Simulation summary

r²SCAN+rVV10 predicts that the SnS-type SnSe monolayer (at +1% biaxial strain, in a form with the polar displacement turned along the zigzag axis, on the polar form's lattice) (remark: not checked against measurements) has an energy relative to the polar phase of 86.45 meV per 4-atom cell.

r²SCAN with semicore states predicts that an In atom (bonded to 5 O at 2.01 to 2.27 Å) in amorphous In-Zn oxide (In:Zn = 1:3) (defect-free, quenched sample 1) (remark: such values missed their lab check, which had only other elements; a learned potential made the glass) has a C_Q (e²qQ/h) of ¹¹⁵In of -261 MHz.

DFT-LDA predicts that anatase TiO2 with 1 Gd for Ti and 1 interstitial H in 8 formula units (lowest arrangement found, stress-free, space group P1, the ideal anatase cell's axes a ≤ b) (remark: not checked against measurements) has a lattice parameter a of 3.717 Å, a lattice constant b of 3.729 Å, a cell length c of 10.143 Å, a cell volume per formula unit of 35.13 Å³ and a maximum deviation of the cell angles from 90° of 1.5 deg.

HSE06-D3(BJ)//r²SCAN+rVV10 gives the reaction C4H12NOSi* + H2 → C4H13NOSi + H* at a full inhibitor layer of bis(dimethylamino)dimethylsilane (bound by SiMe2(NMe2)2 + H* → SiC4H12N* + C2H7N; 1.8 per nm²) on amorphous Al2O3 with 7.2 OH per nm² (1.11 nm² cell) (remark: r2SCAN+rVV10 missed its lab check on layers' densities and losses; one patch of a glass that a learned potential made; the slab has a lower form) a reaction energy from the separated reactants to the adsorbed products of 1.68 eV, a net reaction energy with reactants and products at infinite separation of 2.31 eV and an E<sub>des</sub> of the gaseous product of 0.64 eV.